Calculated properties

Ag5Pt (P-62m) was studied in EAM (force field), where its stiffness matrix element C44 equals 28.68 GPa, its ν_VRH equals 0.356, its vL (polycrystal) equals 3.726 km/s, its transverse acoustic velocity vT in polycrystalline form equals 1.761 km/s and its elastic Debye temperature θD equals 232.5 K.